DFT results

Compound & Space group & Theory & Result \\
\hline
Cd6HgS6Se & R3m & r²SCAN+rVV10 & volume per atom 25.6 Å³/atom \\
HfSn2SSe5 & P3m1 & DFT (PBEsol) & average electron effective mass 0.38 m_e \\
Hf2TaMoC4 & I4/mmm & DFT (PBEsol) & calculated band gap 0.00 eV \\
NbMo3 & Fm-3m & PET-OMat-S (machine-learned potential) & lowest Γ-point phonon frequency excluding acoustic modes (imaginary reported as negative) 209.0 cm-1 \\